formula & case & theory & remark & result \\
\hline
SiH$_2$Cl$_2$* → SiH$_2$Cl* + Cl* on Ni/Si-terminated NiSi(111) with 0.6 iPr-dad per nm² & 1.54 nm² cell, iPr-dad: 1,4-diisopropyl-1,4-diazabutadiene & rev-vdW-DF2 & not checked against measurements & Δ$_r$E for separately adsorbed species -1.41 eV \\
N$_2$O* → N$_2$* + O* on Ir(111) precovered with 1.9 hfac nm⁻² & 1.61 nm² cell, hfac: hexafluoroacetylacetonate & RPBE//rev-vdW-DF2 & not checked against measurements & Δ$_r$E for separately adsorbed species -2.45 eV \\
SrTiO$_3$ with an amorphous structure & reaction Ti-O + NH3 → Ti-NH2 + H-O of one molecule with one Ti-O bond, at one 1.92 Å bond picked as typical, with the attacked Ti bonded to 5 O, and the leaving O to 3 Ti and 2 Sr at angles of 84°, 92°, 102° and 114° to the bond & rev-vdW-DF2 on r2SCAN+rVV10 geometries & the same calculation in r2SCAN+rVV10 missed its lab check on reaction energies; a learned potential made the glass; other bonds change too; the search is unsure in glasses with a metal; the attacked bond doesn't fully break & reaction energy ΔE referenced to the isolated molecule and the bare glass, negative if favorable 1.43 eV \\
reaction MoCp2* → Mo(Cp)* + (Cp)* on Mo/Si-terminated tetragonal MoSi2(110) & - & rev-vdW-DF2 & this method puts whole depositions too far uphill & Δ$_r$E for separately adsorbed species 0.05 eV \\
reaction Ru(acac)2(CO)2* → Ru(acac)(CO)2* + acac* on Al/Ru-terminated RuAl(110) & acac: acetylacetonate & r2SCAN+rVV10//rev-vdW-DF2 & this method puts whole depositions too far uphill; the slab's lower magnetic state isn't used & Δ$_r$E for separately adsorbed species -1.44 eV \\
amorphous InGaZnO4 & reaction Ga-O + CH3OH → Ga-OCH3 + H-O of one molecule with one Ga-O bond, at one 1.91 Å bond picked for a low transition state, with the attacked Ga bonded to 5 O, and the leaving O to 2 Ga and 1 In at angles of 104° and 105° to the bond & r2SCAN+rVV10 & this method missed its lab check on reaction energies; a learned potential made the glass; other bonds change too; the search is unsure in glasses with a metal & reaction energy ΔE referenced to the isolated molecule and the bare glass, negative if favorable 0.46 eV \\
ZnF2(110) & ligand transfer F* + NbCl5 → Cl* + NbFCl4, which hands Cl to a top Zn atom (originally bonded to 5 F), 1.65 nm² cell & RPBE//r2SCAN+rVV10 & not checked against measurements; the product has a lower form & energy of the separated products relative to the most strongly bound state found 0.23 eV \\
N$_2$O* → N$_2$* + O* on Rh(111) precovered with 1.3 hfac nm⁻² & 1.57 nm² cell, hfac: hexafluoroacetylacetonate & r2SCAN+rVV10//rev-vdW-DF2 & not checked against measurements; the slab's lower magnetic state isn't used & Δ$_r$E for separately adsorbed species -2.83 eV \\
the reaction Hf(N(CH3)2)2Cp(NH)* + H* → Hf(N(CH3)2)Cp(NH)* + HN(CH3)2* on Hf/N-terminated HfN(100) & - & RPBE//rev-vdW-DF2 & this method puts whole depositions too far uphill & Δ$_r$E for separately adsorbed species 0.00 eV \\
the reaction WOF4* + Si(CH3)3* → WOF3* + SiF(CH3)3* on W(110) & - & r2SCAN+rVV10//rev-vdW-DF2 & this method puts whole depositions too far uphill & Δ$_r$E for separately adsorbed species -0.13 eV \\
the reaction Si2H6* → SiH3SiH2* + H* on Ni-terminated δ-Ni2Si(100) (axes b < a < c) precovered with 2.9 CH2CHCH2 per nm² & 1.05 nm² cell & r2SCAN+rVV10//rev-vdW-DF2 & not checked against measurements; the layer rearranges into a higher form than its reference, and a lower one may exist; it may split as it lands; an adsorbate has partly split & Δ$_r$E for separately adsorbed species -0.23 eV \\
Si0.5Ge0.5(100)-(2×1), with one F on each dimer atom & etch step (*Ge)(*Si)(*SiF)GeF + H(g) → (*Ge)(*Si)GeHF + *SiF• (H• breaking the Ge-Si dimer bond, from the Ge side), at a site with one Ge that starts bonded to F at 1.75, Si at 2.40, Si at 2.47 and Ge at 2.44 Å, whose 2.47 Å bond breaks, 1.22 nm² cell & HSE06-D3(BJ)//r2SCAN+rVV10 & not checked against measurements; one random arrangement of the alloy & ΔE$_r$ for the best of the sites examined (separated reactants to product) -1.37 eV \\
dissociation step *Co(CH$_2$CHCH$_2$)(CO)$_3$ → *Co(CO)$_3$ + *CH$_2$CHCH$_2$ on the (110) facet of CoSi$_2$ terminated by both Co and Si & - & RPBE//rev-vdW-DF2 & this method puts whole depositions too far uphill; an adsorbed state has a lower form, perhaps behind a barrier & Δ$_r$E for separately adsorbed species -2.06 eV \\
α-cristobalite SiO$_2$(101) with 4.9 F atoms per nm² & ligand transfer F* + Htfac → tfac* + HF (tfac = trifluoroacetylacetonate), which hands tfac to a top Si atom (originally bonded to 3 O and 1 F), 1.63 nm² supercell & HSE06-D3(BJ)//r2SCAN+rVV10 & not checked against measurements; the product has a lower form & reaction energy at infinite separation of both reactants and products 0.91 eV; product desorption energy 0.14 eV \\
reaction ZrHCpCl2* → ZrCpCl2* + H* on Al-terminated D023-ZrAl3(110) & - & r2SCAN+rVV10//rev-vdW-DF2 & this method puts whole depositions too far uphill & Δ$_r$E for separately adsorbed species 0.20 eV \\
Ge(111), with one H on each top Ge atom & etch step (*Ge)GeCl3 + H(g) → *Ge• + GeHCl3(g) (H• breaking the last Ge-Ge back bond), 1.25 nm² cell & HSE06-D3(BJ)//r2SCAN+rVV10 & not checked against measurements; its electronic state is in doubt & reaction energy at infinite separation of both reactants and products -0.11 eV; ΔE from separated reactants to adsorbed products, prior to desorption -0.54 eV; product desorption energy 0.43 eV \\
silicon (100) surface in the 2×1 reconstruction with one chlorine atom at each end of every dimer & etch step ClF(g) → Cl (on the site's neighbour Si and a further Si) + F (on the site's own Si), with the surface's Si-Si parted, and Si-Cl formed (the first reaction of ClF near the Si-Si dimer bond of (*Si)2(*SiCl)SiCl), cell area 1.18 nm² & HSE06-D3(BJ)//r2SCAN+rVV10 & not checked against measurements; a ligand bridges two atoms, which the equation doesn't show & E(product) − E(separated reactants) -2.60 eV \\
clean (100) surface of MgO & ligand transfer O* + POCl3 → O-POCl2* + Cl*, which hands Cl to a top Mg atom (originally bonded to 5 O), 1.41 nm² supercell & HSE06-D3(BJ)//r2SCAN+rVV10 & not checked against measurements & E(product) − E(separated reactants) -2.10 eV \\
the reaction CH3N(CH3)NH* → CH3N(CH2)NH* + H* on Pt(111) & - & r2SCAN+rVV10//rev-vdW-DF2 & not checked against measurements & Δ$_r$E for separately adsorbed species -0.12 eV \\
BH$_2$I(a) → BH$_2$(a) + I(a) on the Mo(111) facet & - & r2SCAN+rVV10//rev-vdW-DF2 & not checked against measurements & Δ$_r$E for separately adsorbed species -4.23 eV \\
SiH$_4$* dissociation to SiH$_3$* + H* on the (10$\bar{1}$2) face of Si-terminated TaSi$_2$ carrying 3.9 N(CH$_3$)$_2$ per nm² & supercell area of 1.53 nm² & optB88-vdW//rev-vdW-DF2 & not checked against measurements; the layer rearranges into a higher form than its reference, and a lower one may exist; the surface itself rearranges & Δ$_r$E for separately adsorbed species -0.52 eV \\
Ru(10$\bar{1}$0) at a terrace loading of 1.1 O/nm² & etch step *Ru + *O → RuO(g) (the Ru is an adatom, and takes O from the terrace), 0.92 nm² supercell & r2SCAN+rVV10 & not checked against measurements; its electronic state is in doubt; r2SCAN+rVV10's magnetism here may be an artefact; the open-shell product is less sure & ΔE to the separated products 6.18 eV \\
fluorinated wurtzite ZnO (10$\bar{1}$0) surface with an F coverage of 11.9 nm⁻² & ligand transfer F* + Al(CH3)2(OCH3) → OCH3* + AlF(CH3)2, which hands OCH3 to a top Zn atom (originally bonded to 4 F and 1 O), 1.34 nm² supercell & HSE06-D3(BJ)//r2SCAN+rVV10 & not checked against measurements; other bonds change too; the surface is metastable, as it has a lower form & reaction energy at infinite separation of both reactants and products -0.63 eV; ΔE from separated reactants to adsorbed products, prior to desorption -2.24 eV; product desorption energy 1.61 eV \\
β-Si$_3$N$_4$(0001) with 6.0 × 10¹⁴ NH$_2$/cm² and 6.0 × 10¹⁴ NH/cm² & etch step (*N)TiF3 + HCl(g) → *NH + TiClF3(g) (HCl breaking the last Ti-N back bond; once the site has reacted with 2 HF; Ti in place of the reacting Si atom; the site also has a dative bond to *NH; the site also has a dative bond to *NH2), cell area 1.50 nm² & r2SCAN+rVV10 & not checked against measurements; the reference surface relaxed to a lower form & energy of reaction for infinitely separated reactants and products -0.23 eV; reaction energy before product desorption (relative to isolated reactants) -0.24 eV; desorption energy of the gas-phase product 0.01 eV \\
reaction Al(CH$_3$CH(CH$_2$)CH$_3$)(Cp)* → Al(Cp)* + CH$_3$CH(CH$_2$)CH$_3$* on Al-terminated NiAl(100) & - & optB88-vdW//rev-vdW-DF2 & this method puts whole depositions too far uphill; an adsorbate's ring lies on the surface, and has nearly left its metal & Δ$_r$E for separately adsorbed species -0.33 eV \\
the reaction H2* → 2 H* on Si-terminated MnP-type RhSi(011) (axes b < a < c) precovered with 15.2 H per nm² & 1.58 nm² cell & optB88-vdW//rev-vdW-DF2 & not checked against measurements & Δ$_r$E for separately adsorbed species 0.32 eV \\
reaction Si(CH3)2(OC(CF3)(CHC(CF3)(O)))* → hfac* + Si(CH3)2* on Cu(111) & hfac: hexafluoroacetylacetonate & rev-vdW-DF2 & not checked against measurements & Δ$_r$E for separately adsorbed species 0.61 eV \\
the reaction CH3CHCH2N(CH3)CH3* → CH3CHCH2* + N(CH3)2* on Al/Cu-terminated θ-CuAl2(101) & - & rev-vdW-DF2 & not checked against measurements & Δ$_r$E for separately adsorbed species -0.14 eV \\
CHC* → CH* + C* on Al-terminated Ni$_2$Al$_3$(10$\bar{1}$1) & - & rev-vdW-DF2 & not checked against measurements & Δ$_r$E for separately adsorbed species -1.52 eV \\
β-ZrF$_4$(100) + 1 ZrF$_4$ unit & ligand transfer F* + Zn(C2H5)2 → C2H5* + ZnF(C2H5), which hands C2H5 to the added Zr atom (originally bonded to 6 F), 1.54 nm² supercell & r2SCAN+rVV10 & not checked against measurements; the product has a lower form & reaction energy at infinite separation of both reactants and products 1.64 eV; product desorption energy 2.44 eV \\
H-terminated In$_{0.5}$Ga$_{0.5}$P(001)-(2×2) & reaction SiH4(g) + H* → SiH3* + H2(g) (exchange with a surface group; the molecule's H atom bonds to the surface group's H atom, and the rest of the molecule stays on the surface) at a surface P atom, dimers with one H each, 1.28 nm² simulation cell & ωB97M-V//r2SCAN+rVV10 & not checked against measurements; one random arrangement of the alloy & E$_{rxn}$ (separated products vs. separated reactants) -0.10 eV; energy change from the separated reactants to the separated products, at the energetically preferred site found -0.28 eV; energy of the adsorbed products relative to the separated reactants, before desorption -0.15 eV; desorption energy of the gaseous product 0.04 eV \\
reaction SiI$_3$OCH$_3$* → SiI$_2$OCH$_3$* + I* on Si-terminated ZrSi$_2$(021) (axes c < a < b) & - & RPBE//rev-vdW-DF2 & not checked against measurements & Δ$_r$E for separately adsorbed species -1.52 eV \\